First-principles data

With r²SCAN, we obtain for PdAl₂ (No. 225) (biaxial ε∥ = +1.2%, (001) plane) a density of 5.126 g/cm³, a mean distance to the nearest neighbour of 2.565 Å, a shortest distance from Pd to its first shell of neighbours of 2.565 Å, a longest distance from Pd to its first shell of neighbours of 2.565 Å and a strain normal to the (001) plane of -1.319 %.

Calculations on CsMg2GaSe4 (I-42m) with r²SCAN yield a density of 4.096 g/cm³, a mean distance to the nearest neighbour of 2.592 Å, a lattice constant a of 6.936 Å, a lattice constant c of 9.557 Å and a mean distance from the Mg site to its 2 nearest neighbours of 2.674 Å.